First-principles data

An O atom (bonded to 3 In at 2.07 to 2.11 Å) in amorphous indium gallium oxide with an atomic In:Ga ratio of 2:1 (quenched, defect-free, sample ID 6) was studied in r²SCAN (remark: such values missed their lab check; a learned potential made the glass), where its quadrupole coupling C_Q of ¹⁷O equals 2.81 MHz and its field-gradient asymmetry η equals 0.49.